Ti₂AlC (titanium aluminum carbide) in P6₃/mmc, (11-20) facet, MAX-phase structure, 12.2 Å slab, relaxed in the 1×1 cell, cut between atomic planes 1.53 Å apart, with Ti, Al and C outermost on both sides by r2SCAN (remark: may depend on the slab's thickness; r2SCAN probably overstates the clean faces' magnetism) → work function 3.3 eV
a-Si₃N₄ carrying 4.3 F and 4.3 NH per square nanometre, O atom (bonded to N of the surface) of reacted O3 (split into O (on N) and O2 (on Si)), θ = 0.86 nm⁻² by HSE06 ΔSCF on r²SCAN+rVV10 geometries (remark: its lab check passed, but had no case like this; one small patch, and a learned potential made the glass; the surface is metastable, as it has a lower form; other products may be lower; less sure, as electrons probably drifted into a level that the hole pulls down) → core-level O 1s binding energy (from the vacuum level of the adsorbate-free surface, calibrated to one measured line) 537.80 eV
the gas-phase oxidative addition Pt(CH3)2(CO)2 + Cl2 → Pt(CH3)2Cl2(CO)2 by r²SCAN-D4//ωB97X-D3(BJ) (remark: the same calculation in ωB97M-V missed its lab check on transition metals' reaction enthalpies) → reaction enthalpy at 298 K -152.6 kJ/mol
threefold-coordinated Ge atom with one dangling bond and three Ge neighbours, near the interface between GeO₂ and Ge(110), 0.7 Å deep in Ge, measured from interface 2 by TASK (remark: one site in one model; shallow levels aren't counted) → stable charge with the Fermi level at the VBM of Ge 0.00 e, stable charge with the Fermi level at the CBM of Ge -1 e
single hafnium adatom at an A-type step, with its square microfacet, on Ru(0001) by PBEsol → distance to the nearest Ru atom (at the step's foot) 2.56 Å, Bader charge (at the step's foot) 1.21 e, magnitude of its Hirshfeld spin moment (at the step's foot) 0.00 μB
gas-phase dissociative ionization e⁻ + Se(NH2)(OtBu) → Se(NH2) + OtBu⁺ (rearranged) + 2 e⁻ by PBE0-D3(BJ)//ωB97X-D3(BJ) (remark: not checked against measurements) → thermochemical threshold energy at 0 K 8.07 eV
MoP (molybdenum phosphide) in P-6m2, Si diffusing by the vacancy mechanism, substitutional on the Mo site, paired with V_Mo by r2SCAN (remark: not checked against measurements; a structure wasn't relaxed in its final electronic state) → solute-vacancy binding energy (positive if they attract) 0.70 eV
S occupying one C site near the interface between (11-20)-oriented 4H-SiC and its SiO₂ overlayer, 2.2 Å on the 4H-SiC side of interface 1 by HISS (remark: one site in one model; the same calculation in HSE06 missed its lab check) → transition level above valence band of 4H-SiC (+1/0) 1.84 eV
amorphous InGaO_x (In/Ga = 1/5), O atom (neighbours Ga at 1.84 Å (which has 4 O), Ga at 1.98 Å (3 O), In at 2.22 Å (6 O); 3.14 Å from the defect) at an O vacancy (charge 0; the missing O was bonded to 1 In and 2 Ga; nearest metals In at 1.8 Å, Ga at 1.8 Å, Ga at 3.0 Å, Ga at 3.1 Å and Ga at 3.5 Å) by LAK with a full core hole on r²SCAN geometries (remark: such values missed their lab check; a learned potential made the glass) → shift of the onset of the O K-edge absorption (relative to the same atom without the defect) -0.71 eV, shift of the centroid of the O K-edge absorption (relative to the same atom without the defect) 0.04 eV
wurtzite aluminum nitride, Be substitutional on Al neighboring a Hf substitutional on Al (Be_Al–Hf_Al), ground-state structure at each charge state q by r2SCAN (remark: not checked against measurements) → lowest principal value of the elastic dipole (positive if it expands the crystal) (charge +1, Fermi level at the valence band top) 4.9 eV, middle principal value of the elastic dipole (positive if it expands the crystal) (charge +1, Fermi level at the valence band top) 5.4 eV, highest principal value of the elastic dipole (positive if it expands the crystal) (charge +1, Fermi level at the valence band top) 12.4 eV
α-quartz silica, C substitutional on Si neighboring an interstitial H atom (C_Si–Hᵢ), N↑ − N↓ equivalent to 0 μB at q = +1 and 1 μB at q = 0, higher-lying local minimum at q = 0 by r2SCAN (remark: one charge is never the lowest (negative U); one vibration describes it poorly; from an extrapolated curve; such barriers missed their lab check, and real ones can be far lower) → classical capture barrier from the configuration-coordinate curves (electron capture at charge +1) 0.10 eV
the reaction Mo(N(CH3)2)4* → Mo(N(CH3)2)3* + N(CH3)2* on Si-terminated tetragonal MoSi2(112) precovered with 1.2 N(CH3)2 per nm², 1.65 nm² cell by harmonic transition-state theory on rev-vdW-DF2 (remark: this method missed its lab check on clean surfaces' barriers; the saddle has no imaginary mode on a rigid slab; the barrier may be too low, as DFT didn't follow the whole path) → log10 of the forward rate constant in s⁻¹ (200 °C) 12.7, log10 of the forward rate constant in s⁻¹ (300 °C) 12.7, log10 of the forward rate constant in s⁻¹ (400 °C) 12.7, log10 of the backward rate constant in s⁻¹ (300 °C, per site at unit coverages) -9.7, log10 of the reaction probability per collision from the gas (300 °C, if the layer doesn't block it) 0.0
4H-SiC in P63mc, F on C's site next to a vacancy of C, on the quasi-cubic site of C and the quasi-cubic site of C, net spin 1 μB at charge 0 and 0 μB at charge -1 by DD-r²SCAN (remark: the carrier changes its orbital on the way; one vibration describes it poorly; such barriers missed their lab check, and real ones can be far lower) → Marcus capture barrier (hole capture at charge -1) 1.12 eV
gaseous N-methylmethanimine (MeNCH2), C atom (bonded to 2 H and N), isolated molecule by all-electron r²SCAN ΔSCF on r²SCAN+rVV10 geometries → core-level C 1s binding-energy shift (relative to C bonded to 4 H in gaseous CH4) 1.02 eV
diamond cubic silicon in Fd-3m, Au at a substitutional site neighboring an interstitial vanadium atom, charge +1, spin 1/2, about C2v symmetry, nucleus: Si with 4 Si at 2.34 to 2.36 Å, 4.81 Å from the atom with the most spin, mean of 2 alike by HSE06 (remark: the ground state is unsure; may be spin-contaminated; the isotropic part lacks core polarization) → isotropic ²⁹Si hyperfine coupling a -24.9 MHz, axial ²⁹Si hyperfine coupling b (A∥ = a + 2b) -2.09 MHz
a shorted capacitor of polar (Pca21) Hf0.5Zr0.5O2 (001) between Mo(110) electrodes, 8 cation planes thick, ordered alloy, bcc Mo strained to fit the film, abrupt single-domain model, polarization counted from cubic fluorite, polarized from bottom to top, with one added O atom between cation planes 2 and 3 from the bottom, one per 79 Å², neutral cell by PBEsol with a finer k-mesh on r²SCAN+rVV10 geometries (remark: not checked against measurements) → formation energy of the added O (relative to O2 at 0 K, uncorrected) 1.24 eV
N₂O adsorbed on Mo(110) with an Cl precoverage of 8.9 nm⁻², in-plane cell area 1.12 nm² by optB88-vdW//rev-vdW-DF2 (remark: the same calculation in rev-vdW-DF2 missed its lab check on clean surfaces; the layer rearranges into a higher form than its reference, and a lower one may exist; an adsorbed state may be short-lived) → adsorption energy (negative if bound) -0.98 eV
baddeleyite-type hafnium oxide, Ba substitutional on Hf neighboring a Zr substitutional on Hf (Ba_Hf–Zr_Hf), charge state -2 by r2SCAN (remark: such values missed their lab check) → initial-state O 1s binding-energy shift from the perfect crystal (one atom 3.1 Å from the defect's centre, the higher in value of 2 sorts there) -0.40 eV, initial-state O 1s binding-energy shift from the perfect crystal (one atom 3.2 Å from the defect's centre) -0.85 eV, initial-state O 1s binding-energy shift from the perfect crystal (one atom 3.5 Å from the defect's centre) -0.85 eV, initial-state O 1s binding-energy shift from the perfect crystal (one atom 3.8 Å from the defect's centre) -0.35 eV, initial-state O 1s binding-energy shift from the perfect crystal (one atom 4.0 Å from the defect's centre) -0.77 eV, initial-state O 1s binding-energy shift from the perfect crystal (one atom 4.1 Å from the defect's centre) -0.31 eV
a single S adatom on Al(110) by transition-state theory on RPBE with r²SCAN+rVV10's prefactor (remark: the same calculation in r2SCAN+rVV10 missed its lab check on barriers) → rate per path of hopping in the easiest direction (25 °C) 1.6e+06 s⁻¹, rate per path of hopping in the easiest direction (100 °C) 3e+07 s⁻¹, rate per path of hopping in the easiest direction (250 °C) 8.8e+08 s⁻¹, rate per path of hopping in the easiest direction (400 °C) 5.7e+09 s⁻¹
B_i migration along the (101) twin boundary of C54-phase TiSi₂, in the a<b<c setting by RPBE (remark: not checked against measurements) → migration barrier (along [010]) 1.80 eV, migration barrier (along [-101]) 1.69 eV, migration barrier in the easiest direction minus the bulk's 0.09 eV, migration barrier in the easiest direction minus the bulk's, plus the segregation energy 0.27 eV
O vacancy with 2 N in place of 2 O beside it near the interface of amorphous SiO2 on β-Ga2O3(-201), at a depth of 1.0 Å inside the β-Ga₂O₃, measured from interface 1 by r2SCAN (remark: one site in one model; shallow levels aren't counted; involves a charge at which two N have bonded as N2 or its anion; the defect moves or rebonds away from this site; includes a wider rearrangement of the stack) → stable charge with the Fermi level at the VBM of β-Ga2O3 4 e, stable charge with the Fermi level at the CBM of β-Ga2O3 0.00 e
amorphous GaZnO_x (Ga/Zn = 1/1), Zn atom (bonded to 4 O; 3.64 Å from the defect) at interstitial H (charge +1; as a hydroxyl; nearest metals Ga at 2.4 Å, Ga at 2.4 Å, Zn at 2.5 Å, Zn at 2.6 Å and Zn at 2.9 Å) by HSE06 on r²SCAN geometries (remark: such values missed their lab check; a learned potential made the glass) → quadrupole coupling C_Q of ⁶⁷Zn 33.4 MHz
CoSi (cobalt monosilicide) in P2₁3, V_Co–B complex, B coordination: 3 Co + 4 Si, vacancy E_f included, reference states: α-B (rhombohedral) and pure Co by r²SCAN+rVV10 on rescaled r²SCAN geometries (remark: not checked against measurements) → solution energy (without zero-point energy) 3.82 eV
layered hexagonal (held flat) ZnS with Mg on 25% of the cation sites, stress-free, one quasi-random Zn36Mg12S48 cell by PBEsol (remark: not checked against measurements) → energy relative to the wurtzite phase 261.5 meV per formula unit
hydroxylated monoclinic ZrO2(-111), with 4.5 bridging OH per nm², surface Zr atom (bonded to 7 O; 1.6 Å below the adsorbate-free surface's top heavy atom) beside intact adsorbed acetone, coverage 0.75 per nm² by r²SCAN ΔSCF on r²SCAN+rVV10 geometries (remark: its lab check passed, but had no case like this; a bond of the surface opens; less sure for a transition metal in a compound) → core-level Zr 3d5/2 binding-energy shift (relative to the substrate's own line) -0.26 eV, initial-state part of the Zr 3d5/2 shift (relative to the substrate's own line) -0.37 eV, final-state (screening) part of the Zr 3d5/2 shift (relative to the substrate's own line) 0.11 eV
Ag in place of one N atom 4.3 Å below the TiN(100) surface by r²SCAN+rVV10 on rescaled rev-vdW-DF2 geometries (remark: the same calculation in rev-vdW-DF2 missed its lab check on pure metals) → substitution energy (Ag taken from solid Ag, N returned to gaseous NH3 minus 3/2 H2) 8.59 eV
gas-phase dissociative electron attachment e⁻ + Cu(nacnac)(CNMe) → Cu(CNMe)⁻ (as loosely held pieces) + nacnac, CNMe: methyl isocyanide, nacnac: N,N'-dimethyl-2,4-pentanediiminato by r²SCAN-D4//ωB97X-D3(BJ) (remark: not checked against measurements) → thermochemical threshold energy at 0 K 3.81 eV
rutile titanium dioxide in P4₂/mnm, W substitutional on Ti (W_Ti), charge 0, spin 1, about Cs symmetry, nucleus: O with 3 Ti at 1.88 to 2.03 Å, 2.03 Å from the atom with the most spin by PBEsol on HSE06 geometries → isotropic ¹⁷O hyperfine coupling a 2.14 MHz, axial ¹⁷O hyperfine coupling b (A∥ = a + 2b) -1.00 MHz, quadrupole coupling eQVzz/h of ¹⁷O 0.98 MHz, net spin on the atom (in its Voronoi cell) 0.011 electrons
reaction Al(iPr-amd)(CH3)2* → Al(iPr-amd)(CH3)* + CH3* on Al-terminated NiAl(100), iPr-amd: N,N'-diisopropylacetamidinate by RPBE//rev-vdW-DF2 (remark: the reactant is unbound in this method, so this means little) → activation barrier from the adsorbed reactant 0.42 eV
alpha-alumina in R-3c, C substitutional on Al neighboring an Y substitutional on Al (C_Al–Y_Al), ground-state structure at each charge state q by HSE06 (remark: the supercell may bias an open shell's anisotropy; not checked against measurements) → transition level above the valence band top at a hydrostatic volume change of -1.5% (0/-1) 4.930 eV, transition level above the valence band top at a hydrostatic volume change of +1.5% (0/-1) 4.851 eV, transition level above the valence band top at -2% biaxial strain in the (001) plane (0/-1) 4.987 eV, transition level above the valence band top at -1% strain under uniaxial stress along [100] in the most favourable orientation (0/-1) 4.892 eV, transition level above the valence band top at +1% strain under uniaxial stress along [100] in the most favourable orientation (0/-1) 4.825 eV
sellaite (magnesium fluoride), C substitutional on Mg (C_Mg), using elemental reference phases for the atomic chemical potentials by r²SCAN with HSE06 band edges (remark: not checked against measurements) → formation energy with Fermi level in mid gap 13.10 eV, most stable charge with Fermi level in mid gap 0.00 e
SiF₃N(CH₃)₂* → SiF₂N(CH₃)₂* + F* on Si-terminated HfSi(210) (b < c < a) by r²SCAN+rVV10//rev-vdW-DF2 (remark: not checked against measurements) → reaction energy (each species adsorbed separately) -0.73 eV